First-principles data

Calculations on NdCu₄Ag (F-43m) with DFT (r2SCAN) (remark: metallic, and in good metals electrons carry most of the heat) yield a bulk-to-shear modulus ratio of 3.08, a longitudinal sound velocity of 4.20 km/s, a speed of sound (transverse waves) of 2.00 km/s, a mean acoustic wave velocity of 2.25 km/s, a Debye temperature of 269 K and a κph,min of 0.74 W/m-K. With DFT (r2SCAN), we obtain for potassium dawsonite (KAl(CO₃)(OH)₂) an effective electron mass in the b direction of 0.58 m₀, an electron effective mass along the c axis of 0.58 m₀ and an electron mass parallel to the a-axis of 0.77 m₀. With r²SCAN+rVV10, we obtain for C₂₂H₂₆N₄O₂S₂ (P-1) a zz component of the O electric-field-gradient tensor in its principal axis system of -15.3 ×10²¹ V/m², an asymmetry parameter of the electric field gradient at O of 0.17, a magnitude of the O quadrupole coupling constant of 9.48 MHz, a highest O NQR frequency of 2.83 MHz, a zz component of the S electric-field-gradient tensor in its principal axis system of 20.4 ×10²¹ V/m² and an asymmetry parameter of the electric field gradient at S of 0.75. With DFT (r2SCAN), we obtain for ZrTi2Au (Ama2) an average volume per atom of 18.1 A^3/atom. With DFT (r2SCAN), we obtain for AuZnGa (F-43m) an absorption cross section per particle volume (C_abs/V) for a small sphere immersed in water, 400 to 700 nm of 20 μm²/μm³ and an absorption cross section per particle volume (C_abs/V) for a small sphere immersed in water, 700 to 1350 nm of 1.7 μm²/μm³. Calculations on Ba₂CuFe₂F₁₄ (P-1) with r²SCAN+U yield a F 2p orbital occupancy per atom of 5.6 and a band center ε_2p − E_VBM of occupied F states of -2.71 eV. With DFT (r2SCAN), we obtain for ZrCuSi (Pnma) an elastic shear modulus of 91.8 GPa, an E of 230 GPa, a transverse contraction ratio of 0.25, a crystallographic density Dx of 6.56 g/cm³, a bulk modulus of 156 GPa and an elastic anisotropy (universal index) of 0.23. Calculations on Rb₃LuP₂ (Ibam) with r²SCAN+rVV10 yield a band center ε_3p − E_VBM of occupied P states of -1.06 eV. Calculations on C₁₂H₁₉Cl₂N₃OPd (P-1) with r²SCAN+rVV10 yield a ΔE(VB1–VB2) of 0.00 eV. With DFT (r2SCAN), we obtain for MnNiRhSn (I-4m2) a wavelength at the reflectance minimum of 400 nm and a reflectivity at the dip of 38 %. Calculations on GeO2 (C2) with DFT (r2SCAN) yield a Ge 4s orbital occupancy per atom of 0.5, a band center ε_4s − E_VBM of occupied Ge states of -7.11 eV, a Ge 4p orbital occupancy per atom of 0.9, a band center ε_4p − E_VBM of occupied Ge states of -3.72 eV, an O 2p orbital occupancy per atom of 5.0 and a band center ε_2p − E_VBM of occupied O states of -1.94 eV. Calculations on CsNpSbO6 (Imma) with DFT (r2SCAN) yield a Np spin moment magnitude (with SOC) of 0.94 μ_B.